Formula, System, Method, Remark, Classical (Franck-Condon) emission energy for radiative electron capture at charge +7 [eV]
monoclinic hafnia, "substitutional P on the O site, on the O site with 3 Hf neighbours at a mean 2.08 Å, net spin 0 μB at charge +7 and 1 μB at charge +6", DFT (r2SCAN), it has rearranged away from the named sites; one charge is never the lowest (negative U); an unsure charge correction; such energies were too low in their lab check, 1.08